DFT-PBEsol predicts that tetragonal TiNbRu2 (P4/mmm) (-2.25% uniaxial strain parallel to [110]) has an electronic DOS in a window of about ±0.2 eV centered on the Fermi energy of 0.785 states/eV per atom, an average electron speed at the Fermi level of 3.640 10⁵ m/s, a ΔE vs. the undeformed cell of 5.832 meV per atom and a uniaxial tensile stress (negative in compression) of -5.088 GPa.
hybrid DFT (HSE06) predicts that a 2D sheet of GeBiSbTe4 (remark: doubtful) has a CBM depth below vacuum of 4.16 eV.
PET-OMAD-S (machine-learned potential) predicts that tetragonal CsPbClBr2 (P4/mmm) has a C44 of 3.39 GPa.
DFT (r2SCAN) predicts that B4 magnesium sulfide has a CBM effective mass of 0.28 m₀.
PBEsol+D3 predicts that orthorhombic tridymite (silica) (C222_1) (+0.75% uniaxial strain parallel to [100]) has a ΔE vs. the undeformed cell of 0.141 meV per atom and a uniaxial tensile stress (negative in compression) of 0.360 GPa.
DFT-PBEsol gives a 2D sheet of Sn2NBr a computed lowest direct band-gap energy E_dir of 0.592 eV.
DFT (r2SCAN) gives SnC (R3m) (+1.5% biaxial strain in the (0001) plane) a computed VBM–CBM gap of 0.72 eV.
DFT-PBE predicts that tetragonal MoWO6 (P4mm) ((001) plane strained biaxially by -0.8%) has a ΔE vs. the undeformed cell of 2.243 meV per atom and a mean in-plane stress σ_∥ (positive = tensile) of -2.947 GPa.